Q: What does scalar-relativistic CCSD(T) give for an isolated pair of neutral Mo and Xe atoms (lowest electronic state found, spin-unrestricted) (remark: less sure, as one determinant describes the pair poorly; unlike r2SCAN's)?
A: The N↑ − N↓ at 2.2 Å separation is 4.

Q: What does scalar-relativistic r2SCAN give for the isolated neutral Tc–Lu diatomic system (lowest electronic state found, spin-unrestricted)?
A: The N↑ − N↓ at 0.9 Å separation is 0.00, the N↑ − N↓ at 1 Å separation is 0.00, the N↑ − N↓ at 1.1 Å separation is 0.00, the N↑ − N↓ at 1.2 Å separation is 0.00, the N↑ − N↓ at 1.3 Å separation is 0.00 and the N↑ − N↓ at 1.4 Å separation is 0.00.

Q: What does scalar-relativistic ωB97M-V give for an isolated pair of neutral Xe and Ta atoms (lowest electronic state found, spin-unrestricted) (remark: unlike r2SCAN's)?
A: The N↑ − N↓ at 0.5 Å separation is 3, the N↑ − N↓ at 1.8 Å separation is 3, the N↑ − N↓ at 2 Å separation is 3, the N↑ − N↓ at 2.2 Å separation is 3, the N↑ − N↓ at 2.4 Å separation is 3 and the N↑ − N↓ at 2.6 Å separation is 3.

Task: estimate the scalar-relativistic PBE0 result for an isolated pair of neutral Ti and Ga atoms (lowest electronic state found, spin-unrestricted) (remark: unlike r2SCAN's).
Answer: N↑ − N↓ at 0.45 Å separation 1 and N↑ − N↓ at 1.1 Å separation 3

Task: estimate the scalar-relativistic r2SCAN result for an isolated pair of neutral Cl and La atoms (lowest electronic state found, spin-unrestricted).
Answer: N↑ − N↓ at 0.7 Å separation 0.00, N↑ − N↓ at 0.9 Å separation 0.00, N↑ − N↓ at 1 Å separation 4, N↑ − N↓ at 1.1 Å separation 4, N↑ − N↓ at 1.2 Å separation 4 and N↑ − N↓ at 1.4 Å separation 2

Task: estimate the scalar-relativistic r2SCAN result for the isolated neutral V–Pb diatomic system (lowest electronic state found, spin-unrestricted) (remark: spin-contaminated, so the true ground state's may differ).
Answer: N↑ − N↓ at 1.2 Å separation 1, N↑ − N↓ at 1.3 Å separation 3, N↑ − N↓ at 1.4 Å separation 3, N↑ − N↓ at 1.5 Å separation 3, N↑ − N↓ at 1.6 Å separation 3 and N↑ − N↓ at 1.8 Å separation 3

Task: estimate the scalar-relativistic PBE0 result for an isolated pair of neutral Br and Ba atoms (lowest electronic state found, spin-unrestricted) (remark: unlike r2SCAN's).
Answer: N↑ − N↓ at 1.4 Å separation 1

Q: What does scalar-relativistic CCSD(T) give for an isolated pair of neutral F and Os atoms (lowest electronic state found, spin-unrestricted) (remark: unlike r2SCAN's)?
A: The N↑ − N↓ at 0.6 Å separation is 1.

Task: estimate the scalar-relativistic CCSD(T) result for the isolated neutral Mg–Tc diatomic system (lowest electronic state found, spin-unrestricted) (remark: less sure, as one determinant describes the pair poorly; unlike r2SCAN's).
Answer: N↑ − N↓ at 0.7 Å separation 3

Task: estimate the scalar-relativistic r2SCAN result for an isolated pair of neutral Mn and I atoms (lowest electronic state found, spin-unrestricted).
Answer: N↑ − N↓ at 0.3 Å separation 0.00, N↑ − N↓ at 0.35 Å separation 2, N↑ − N↓ at 0.4 Å separation 2, N↑ − N↓ at 0.45 Å separation 2, N↑ − N↓ at 0.5 Å separation 2 and N↑ − N↓ at 0.6 Å separation 2

Task: estimate the scalar-relativistic r2SCAN result for the isolated neutral Y–Ta diatomic system (lowest electronic state found, spin-unrestricted).
Answer: N↑ − N↓ at 0.8 Å separation 0.00, N↑ − N↓ at 0.9 Å separation 2, N↑ − N↓ at 1 Å separation 2, N↑ − N↓ at 1.1 Å separation 2, N↑ − N↓ at 1.2 Å separation 2 and N↑ − N↓ at 1.3 Å separation 2

Task: estimate the scalar-relativistic Hartree-Fock result for the isolated neutral Zr–Cs diatomic system (lowest electronic state found, spin-unrestricted) (remark: unlike r2SCAN's).
Answer: N↑ − N↓ at 0.45 Å separation 3, N↑ − N↓ at 1.2 Å separation 3, N↑ − N↓ at 2.4 Å separation 5, N↑ − N↓ at 2.6 Å separation 3 and N↑ − N↓ at 2.8 Å separation 3

Task: estimate the scalar-relativistic ωB97M-V result for the isolated neutral S–Cr diatomic system (lowest electronic state found, spin-unrestricted) (remark: unlike r2SCAN's).
Answer: N↑ − N↓ at 1.5 Å separation 2 and N↑ − N↓ at 1.6 Å separation 2

Task: estimate the scalar-relativistic r2SCAN result for the isolated neutral Tc–Cs diatomic system (lowest electronic state found, spin-unrestricted).
Answer: N↑ − N↓ at 0.35 Å separation 2, N↑ − N↓ at 0.4 Å separation 2, N↑ − N↓ at 0.45 Å separation 2, N↑ − N↓ at 0.6 Å separation 2, N↑ − N↓ at 0.7 Å separation 4 and N↑ − N↓ at 0.8 Å separation 0.00

Task: estimate the scalar-relativistic r2SCAN result for the isolated neutral Cu–Nb diatomic system (lowest electronic state found, spin-unrestricted).
Answer: N↑ − N↓ at 2.2 Å separation 4

Task: estimate the scalar-relativistic r2SCAN result for the isolated neutral Lu–Au diatomic system (lowest electronic state found, spin-unrestricted).
Answer: N↑ − N↓ at 1.8 Å separation 0.00, N↑ − N↓ at 2 Å separation 0.00 and N↑ − N↓ at 2.2 Å separation 0.00

Task: estimate the scalar-relativistic LDA result for an isolated pair of neutral Fe and Ta atoms (lowest electronic state found, spin-unrestricted) (remark: unlike r2SCAN's).
Answer: N↑ − N↓ at 0.4 Å separation 3 and N↑ − N↓ at 0.7 Å separation 1

Q: What does scalar-relativistic Hartree-Fock give for the isolated neutral W–Os diatomic system (lowest electronic state found, spin-unrestricted) (remark: unlike r2SCAN's)?
A: The N↑ − N↓ at 0.45 Å separation is 0.00, the N↑ − N↓ at 0.9 Å separation is 4, the N↑ − N↓ at 1 Å separation is 4, the N↑ − N↓ at 1.1 Å separation is 4 and the N↑ − N↓ at 1.2 Å separation is 4.

Task: estimate the scalar-relativistic CCSD(T) result for an isolated pair of neutral F and Tc atoms (lowest electronic state found, spin-unrestricted) (remark: unlike r2SCAN's).
Answer: N↑ − N↓ at 1.3 Å separation 0.00

Task: estimate the scalar-relativistic r2SCAN result for the isolated neutral Sr–Pd diatomic system (lowest electronic state found, spin-unrestricted).
Answer: N↑ − N↓ at 0.3 Å separation 2, N↑ − N↓ at 0.4 Å separation 2, N↑ − N↓ at 0.45 Å separation 4, N↑ − N↓ at 0.5 Å separation 0.00, N↑ − N↓ at 0.6 Å separation 2 and N↑ − N↓ at 0.7 Å separation 2

Q: What does scalar-relativistic PBE0 give for the isolated neutral Cs–Lu diatomic system (lowest electronic state found, spin-unrestricted) (remark: unlike r2SCAN's)?
A: The N↑ − N↓ at 0.45 Å separation is 2, the N↑ − N↓ at 0.5 Å separation is 2, the N↑ − N↓ at 1.4 Å separation is 2, the N↑ − N↓ at 1.5 Å separation is 2 and the N↑ − N↓ at 1.6 Å separation is 2.

Q: What does scalar-relativistic ωB97M-V give for the isolated neutral Ca–La diatomic system (lowest electronic state found, spin-unrestricted) (remark: unlike r2SCAN's)?
A: The N↑ − N↓ at 0.4 Å separation is 3, the N↑ − N↓ at 0.45 Å separation is 3, the N↑ − N↓ at 2 Å separation is 1, the N↑ − N↓ at 2.2 Å separation is 1 and the N↑ − N↓ at 2.4 Å separation is 1.

Q: What does scalar-relativistic MP2 give for the isolated neutral Cd–Hg diatomic system (lowest electronic state found, spin-unrestricted) (remark: unlike r2SCAN's)?
A: The N↑ − N↓ at 1.5 Å separation is 0.00.

Task: estimate the scalar-relativistic LDA result for an isolated pair of neutral P and Kr atoms (lowest electronic state found, spin-unrestricted) (remark: unlike r2SCAN's).
Answer: N↑ − N↓ at 0.9 Å separation 1